First-principles data

YbPtGe [Pnma], (001) surface, 14.9 Å film / DFT (PBEsol) (remark: doubtful) / density of states within about 0.2 eV of the Fermi level: 2.061 states/eV per atom
hexagonal Zr2Se (11-20) surface [P6_3/mmc], 6.9-Å-thick slab / HISS / density of states within about 0.2 eV of the Fermi level: 0.463 states/eV per atom
orthorhombic Y2IrNi (010) surface [Amm2], 3.9-Å-thick slab / DFT (r2SCAN) / density of states within about 0.2 eV of the Fermi level: 0.620 states/eV per atom
cubic LaYRhCu (110) surface [F-43m], 9.9-Å-thick slab / r²SCAN+SOC (remark: doubtful) / density of states within about 0.2 eV of the Fermi level: 0.829 states/eV per atom